Simulation summary

GLLB-SC gives Ga5AlP6 [P3m1] (+4.5% shear strain between [0001] and [1-100]) (remark: doubtful: the result may have an error that comes from the set-up or the analysis) a hole mass (harmonic mean over directions) of 0.283 m_e. revPBE+D3(BJ) predicts that Al5As2P3 [R3m] has a hole mass (harmonic mean over directions) of 0.304 m_e.